DFT results

Formula, Space group, Case, Theory, Remark, Result
V_O + S near the interface of a-HfO₂ on a-In₃GaZn₂O₈, -, 0.5 Å into the amorphous In3GaZn2O8 from interface 1, hybrid DFT (HSE06), one site in one model; the glass itself may hold the carrier; includes a wider rearrangement of the stack; this method missed its lab check, (+4/0) charge transition level above the VBM of amorphous In₃GaZn₂O₈ 1.39 eV
reaction H2* + F* → HF* + H* on Si-terminated C54-TiSi2(111), -, -, harmonic transition-state theory on RPBE//rev-vdW-DF2, DFT didn't follow the whole path, "log₁₀(k1/s⁻¹), forward step, per site with θ = 1 for each adsorbed reactant, T = 200 °C -4.1; log₁₀(k1/s⁻¹), forward step, per site with θ = 1 for each adsorbed reactant, T = 300 °C -1.8; log₁₀(k1/s⁻¹), forward step, per site with θ = 1 for each adsorbed reactant, T = 400 °C -0.2; 300 °C reverse rate constant per site at unit coverages, log10(k/s⁻¹) 7.9"
solution-phase reaction H₂O + Si(OH)(PH₂)(SiH₃)₂ → Si(OH)₂(PH₂)(SiH₃) + SiH₄ (solvent: water), -, "undissociated molecules at 1 mol/L in pure water, no explicit solvent", r2SCAN-D4/SMD//B3LYP-D4, checked against only a few measurements, reaction Gibbs energy ΔrG at 25 °C -99.3 kJ/mol
tetragonal VAl₃, #139, "(213) face, outer planes as cut: Al/Al/V/Al at depths of 0.0/0.4/0.7/1.1 Å, axes: 3.8 × 3.8 × 8.3 Å", r2SCAN+rVV10//rev-vdW-DF2, not checked against measurements, vacuum work function 4.2 eV